Task: estimate the r²SCAN+rVV10 result for glassy Si-Al-O-N (cation ratio Si:Al = 93:7, N/(N+O) = 0.72) (remark: a learned potential made the glass; this method failed its lab check; its conductivities tend to be low).
Answer: Allen–Feldman thermal conductivity κ_AF at T = 600 K 1.72 W/(m K)

Task: estimate the r²SCAN+rVV10 result for glassy Al0.4Hf0.3Si0.3Ox (remark: a learned potential made the glass; this method failed its lab check; its conductivities tend to be low).
Answer: Allen–Feldman thermal conductivity κ_AF at T = 600 K 0.967 W/(m K)

Q: What does r²SCAN+rVV10 give for glassy Hf0.44Si0.35Al0.21Ox (remark: a learned potential made the glass; this method failed its lab check; its conductivities tend to be low)?
A: The Allen–Feldman thermal conductivity κ_AF at T = 100 K is 0.331 W/(m K), the Allen–Feldman thermal conductivity κ_AF at T = 150 K is 0.462 W/(m K), the Allen–Feldman thermal conductivity κ_AF at T = 200 K is 0.562 W/(m K), the Allen–Feldman thermal conductivity κ_AF at T = 250 K is 0.638 W/(m K), the Allen–Feldman thermal conductivity κ_AF at T = 400 K is 0.771 W/(m K) and the Allen–Feldman thermal conductivity κ_AF at T = 500 K is 0.817 W/(m K).

Q: What does r²SCAN+rVV10 give for amorphous Si44B37P19 oxide (remark: a learned potential made the glass; this method failed its lab check; its conductivities tend to be low)?
A: The Allen–Feldman thermal conductivity κ_AF at T = 600 K is 0.851 W/(m K).

Q: What does r²SCAN+rVV10 give for glassy In0.66Hf0.28Zn0.06Ox (remark: a learned potential made the glass; this method failed its lab check; its conductivities tend to be low)?
A: The Allen–Feldman thermal conductivity κ_AF at T = 600 K is 0.899 W/(m K).

Q: What does r²SCAN+rVV10 give for amorphous Ge34Se46Te20 (remark: a learned potential made the glass; this method failed its lab check; its conductivities tend to be low)?
A: The Allen–Feldman thermal conductivity κ_AF at T = 600 K is 0.142 W/(m K).

Task: estimate the r²SCAN+rVV10 result for glassy In–Ge–As–Se (20 at.% In, 25 at.% Ge, 6 at.% As and 49 at.% Se) (remark: a learned potential made the glass; this method failed its lab check; its conductivities tend to be low).
Answer: Allen–Feldman thermal conductivity κ_AF at T = 600 K 0.211 W/(m K)

Q: What does r²SCAN+rVV10 give for glassy As–Te–Se (19 at.% As, 34 at.% Te and 47 at.% Se) (remark: a learned potential made the glass; this method failed its lab check; its conductivities tend to be low)?
A: The Allen–Feldman thermal conductivity κ_AF at T = 600 K is 0.138 W/(m K).

Q: What does r²SCAN+rVV10 give for glassy antimony-tellurium-selenium (20 at.% Sb, 20 at.% Te and 60 at.% Se) (remark: a learned potential made the glass; this method failed its lab check; its conductivities tend to be low)?
A: The Allen–Feldman thermal conductivity κ_AF at T = 600 K is 0.160 W/(m K).

Q: What does r²SCAN+rVV10 give for glassy AlBOx (Al:B = 61:39) (remark: a learned potential made the glass; this method failed its lab check; its conductivities tend to be low)?
A: The Allen–Feldman thermal conductivity κ_AF at T = 600 K is 1.27 W/(m K).

Task: estimate the r²SCAN+rVV10 result for glassy Ge–As–Te (10 at.% Ge, 5 at.% As and 85 at.% Te) (remark: a learned potential made the glass; this method failed its lab check; its conductivities tend to be low).
Answer: Allen–Feldman thermal conductivity κ_AF at T = 100 K 0.119 W/(m K), Allen–Feldman thermal conductivity κ_AF at T = 150 K 0.123 W/(m K), Allen–Feldman thermal conductivity κ_AF at T = 200 K 0.124 W/(m K), Allen–Feldman thermal conductivity κ_AF at T = 250 K 0.125 W/(m K), Allen–Feldman thermal conductivity κ_AF at T = 400 K 0.125 W/(m K) and Allen–Feldman thermal conductivity κ_AF at T = 500 K 0.126 W/(m K)

Task: estimate the r²SCAN+rVV10 result for amorphous Si70Al24B6 oxynitride with 68% N (remark: a learned potential made the glass; this method failed its lab check; its conductivities tend to be low).
Answer: Allen–Feldman thermal conductivity κ_AF at T = 600 K 1.67 W/(m K)